| compound | symmetry | theory | compression modulus [GPa] |
|---|---|---|---|
| Rh4InAs3 | Imm2, No. 44 | DFT (r2SCAN) | 171 |
| BaRh2In2 | P4/nmm, No. 129 | DFT (r2SCAN) | 81 |